First-principles data

compound & space group & system & measured & theory & remark & result \\
\hline
bcc Fe & Im-3m & (001) surface, 9.8 Å film & - & WC & - & D(E) averaged from about 0.2 eV below to about 0.2 eV above EF 1.203 states/eV per atom; spin polarisation in the vicinity of the Fermi level -7.06 %; maximum local spin moment 2.876 μ_B \\
Na₂AgCuI₄ & P-42m & - & - & PET-MAD-S 1.6 (machine-learned potential) & - & B0 20 GPa \\
Ti5Ge3 & P63/mcm & Ta substituting for Ti (8-fold site), 1 in 20 & - & PET-OMat-S (machine-learned potential) & - & substitution energy 0.50 eV \\
MgCdSe₂ & R3m & (11-20) facet, 6.4-Å-thick slab & - & WC & - & theoretical minimum direct energy gap 1.995 eV \\
Sc2In2Al3N7 & R3m & Si substituting for In (site 2 of 2), 25% Si & - & DFT-r2SCAN & - & ⟨dNN⟩ (dopant site, 6-fold coordination) 2.062 Å; atomic volume change ΔΩ/Ω0 -0.052 % \\
HfTi₃O₈ & C222 & - & - & DFT-HSE06 & doubtful: it includes the strain energy of another functional's geometry & E_mix (ref. TiO₂ and HfO₂, both I41/amd) 15.73 meV atom⁻¹ \\
KNaZn₂F₆ & Fm-3m & - & - & SCAN & doubtful & mh* (harmonic average over directions) 1.105 m_0 \\
ZrTiNbN₃ & Imm2 & (010) facet, 4.4-Å-thick slab & - & DFT-PBE & - & D(E) averaged from about 0.2 eV below to about 0.2 eV above EF 0.511 states/eV per atom \\
HfMoP & P-62m & - & - & PET-MAD-S 1.6 (machine-learned potential) & - & cell volume per atom 15.7 Å^3/atom \\
TaNbP2 & P-6m2 & (11-20) surface, 8.2 Å film & - & PET-OMAD-S (machine-learned potential) & - & surface energy per unit area 2.50 J m⁻² \\
NbMoB₄ & P6/mmm & Ta at the Nb position, 1 of 4 replaced & - & DFT-r2SCAN & doubtful: it includes the strain energy of another functional's geometry & substitution energy 0.06 eV \\
TiZrS₄ & P3m1 & - & - & PBE+D3(BJ) & - & lattice parameter a 3.515 Å; c-axis lattice parameter 11.43 Å \\
KNa₃I₄ & Pm-3m & Te at the I position (next to 6 Na), 1 of 16 replaced & - & HSE06+D3(BJ) & - & net spin magnetic moment per cell 1 μ_B; maximum local spin moment 0.449 μ_B \\
TaWSe₄ & P-6m2 & neutral Ta vacancy, 24-site supercell & - & rev-vdW-DF2 & - & average nearest-neighbor outward relaxation at the defect site 0.021 Å; maximum host-atom displacement 0.093 Å \\
MnP-type NiSi & Pnma & - & formation enthalpy -89.6 kJ/mol (298 K) & DFT-PBE & - & ΔEf -0.50 eV atom⁻¹ \\
GeSb2Se2Te2 & R3m & sheet, 1 layer & - & rev-vdW-DF2 & - & mean nearest-neighbor separation 2.872 Å; thickness excluding van der Waals radii 10.97 Å; lattice parameter a 4.112 Å \\